Calculated properties

compound  system  functional  remark  vertical emission energy for radiative capture of a hole by the defect in charge state +2 [eV]  Franck-Condon photoionization energy for hole release from charge +3 [eV]
monoclinic HfO₂  C_O, on the O site with 3 Hf neighbours at a mean 2.08 Å, net spin 1 μB at charge +3 and 0 μB at charge +2  DD-r²SCAN  it has rearranged away from the named sites; one charge is never the lowest (negative U); the spin is unsure; the host also self-traps holes; such values missed their lab check  2.26  4.65